First-principles data

1. AlMg₃B₈ (No. 191), neutral boron on the aluminum site (B_Al), pure-element reservoirs, 48-atom supercell: GGA-PBEsol energy of formation 3.1 eV
2. Rh₆ScAs₄ (No. 187), neutral vacant rhodium site (Va_Rh) (4-fold site), pure-element reservoirs, 33-atom supercell: r²SCAN energy of formation 0.7 eV
3. MgRuAs (Pnma), neutral As vacancy, 24-atom cell, from the pure elements: r2SCAN-L (remark: doubtful: it includes the strain energy of another functional's geometry) energy of formation 2.4 eV
4. GaCuZr (No. 44), neutral vacant copper site (Va_Cu), pure-element reservoirs, 24-atom supercell: rev-vdW-DF2 (remark: doubtful: it includes the strain energy of another functional's geometry) energy of formation 1.5 eV
5. Hf₃S₂Se₂Te₂ (No. 5), neutral vacant hafnium site (Va_Hf) (site 1 of 3), pure-element reservoirs, 27-atom supercell: r2SCAN+D3(BJ) (remark: doubtful: the cell, or its vacuum, may be too small for this result) energy of formation 6.4 eV
6. TiSi2NbC4 (P3m1), neutral O interstitial, 32-atom cell, from the pure elements: HSE (remark: doubtful: it includes the strain energy of another functional's geometry) energy of formation -1.5 eV
7. Ca6TiO8 (Fm-3m), neutral O interstitial, 30-atom cell, from the pure elements: r²SCAN energy of formation 0.6 eV
8. InZnAu₄Sr (No. 119), neutral gold on the indium site (Au_In), pure-element reservoirs, 28-atom supercell: r2SCAN+D4 energy of formation 0.3 eV